First-principles data

formula	space group	case	theory	remark	result
orthorhombic Sn₂Ag₂SrCl₈	Pnn2, orthorhombic	-	r2SCAN+rVV10	-	ρ_calc 3.86 g cm⁻³; decomposition energy (negative if stable) 84 meV atom⁻¹; cohesive energy 3.34 eV per atom
WMo3Te8	P63/mmc	-	r2SCAN+rVV10	-	net spin moment 0.00 μB per atom
tetragonal Ga₂HgPt₆Mg₃	I4/mmm, tetragonal	-	r²SCAN	-	net spin moment 0.00 μB per atom
cubic PrNaTe₂	Fd3̄m, cubic	-	r2SCAN+rVV10	-	ρ_calc 5.22 g cm⁻³; decomposition energy (negative if stable) -67 meV atom⁻¹
Sr7PbS8	Fm-3m	-	r2SCAN+rVV10	-	bulk modulus K 55 GPa
PaS2	P-3m1	-	r2SCAN+rVV10	-	ρ_calc 5.78 g cm⁻³; decomposition energy (negative if stable) 162 meV atom⁻¹; cohesive energy 6.11 eV per atom
orthorhombic Au₂PdZr (001) surface	Pmmn, orthorhombic	-	r²SCAN	on (001), nearest to Zr	r2SCAN activation energy for H₂ dissociation from the gas phase 0.09 eV; ΔE‡_diss(H₂*, r²SCAN) 0.42 eV; transition-state (TS) energy for H₂ splitting at the r2SCAN level 0.09 eV
Ca2MgTe3	Cmc21	(311) surface	r2SCAN+rVV10	-	surface energy σ 0.64 J/m²
orthorhombic Cu₇Se₄	Pnma, orthorhombic	element: Cu, temperature: 600, vacancies: 0	PET-MAD corrected by r2SCAN, by classical dynamics	-	base-10 logarithm of the tracer self-diffusion coefficient of copper at 600 K with no defects introduced (value or upper bound) -5.04 log₁₀ of cm²/s; Ea for Cu diffusion (perfect lattice, DFT-corrected MLIP-MD) 0.21 eV
monoclinic Al₃₄N₃₆H₆	Cm, monoclinic	-	G₀W₀@r2SCAN	-	calculated direct–fundamental quasiparticle gap difference (G₀W₀, electron–hole interaction neglected) 0.06 eV
orthorhombic SnCuBaKSe₄	I222, orthorhombic	neutral Cu monovacancy (VCu), Cu-rich	r²SCAN	-	ΔEf 0.23 eV
orthorhombic In₂ZnSiN₄	Pmn2₁, orthorhombic	-	DD-RSH-CAM with spin-orbit coupling	-	calculated lowest direct band-to-band transition energy minus band gap in DD-RSH-CAM 0.15 eV